Calculated properties

## 4H-CSi, As-for-Si substitution paired with a Ti-for-Si substitution, 4H polytype, charge 0, spin 1/2, on the hexagonal site of Si and the quasi-cubic site of Si, about Cs symmetry, nucleus: Ti with 4 C at 2.01 to 2.13 Å, part of the defect and with the most spin
DD-PBE0 on HSE06 geometries results
spin density integrated over the atom's Voronoi cell: 0.752 electrons

## amorphous Zr2Al2O7, reaction Al-O + H2 → Al-H + H-O of one molecule with one Al-O bond, at one 2.08 Å bond picked as typical, with the attacked Al bonded to 5 O, and the leaving O to 2 Al and 2 Zr at angles of 91°, 94° and 109° to the bond
r²SCAN+rVV10 results
remark: this method missed its lab check on reaction energies; a learned potential made the glass; other bonds change too; the search is unsure in glasses with a metal
change in Gibbs free energy on reaction at 1 bar per gaseous species and 25 °C: 1.85 eV
change in Gibbs free energy on reaction at 1 bar per gaseous species and 400 °C: 2.36 eV
change in Gibbs free energy on reaction at 1 bar per gaseous species and 900 °C: 3.05 eV

## monoclinic ZrO2 (P21/c), Ni on Zr's site, net spin 2 μB at charge +2 and 1 μB at charge +1, in a metastable form at charge +2
DD-r²SCAN results
remark: the same atoms are lower as another defect; the host also self-traps holes; such values missed their lab check
vertical photoionization energy for hole emission from charge state +2: 2.00 eV

## gaseous As(NMe2)3, name: tris(dimethylamino)arsine
CCSD(T)//ωB97X-D3(BJ) results
remark: not checked against measurements
ionization energy without geometry relaxation: 7.61 eV